Pb4 S3 Se2 Sn4 Te3 (space group #6) by vdW-DF3-opt2 (remark: doubtful: it includes the strain energy of another functional's geometry) -> mixing enthalpy with respect to R3m Pb2Sn2SeTe3 and R3m Pb2Sn2SeS3 41.73 meV/atom